First-principles data

Q: What does DFT-r2SCAN give for MnCr2S4 (manganese thiochromite) [P-1] (remark: doubtful)?
A: The longitudinal sound velocity vl (polycrystalline) is 5.819 km/s, the polycrystalline transverse sound velocity is 3.366 km/s and the Debye temperature from elastic constants is 428.4 K.

Task: estimate the DFT (LDA) result for Ti2CN4 [P-3m1].
Answer: volume 10.1 Å³ per atom

Q: What does r2SCAN+rVV10 give for MgZnIn4O8 [F-43m]?
A: The CBM effective mass is 0.24 m0.

Q: What does DFT-r2SCAN give for Ir3NiSi2 [P-4m2]?
A: The calculated E_gap is 0.00 eV.

Task: estimate the DFT-PBEsol result for SrIrRhO6 [P312].
Answer: incompressibility 96 GPa

Task: estimate the DFT-PBEsol result for InGaBP3 [P3m1] (-3% axial strain in the [0001] direction).
Answer: volume 18.5 Å³ per atom

Task: estimate the PET-OMAD-S (machine-learned potential) result for SrMgGa2Al [I-4m2].
Answer: formation energy -0.38 eV per atom

Task: estimate the DFT-r2SCAN result for LaSF (lanthanum sulfofluoride) [R-3m] (remark: without LO-TO splitting).
Answer: ω_max(Γ) 379 cm^-1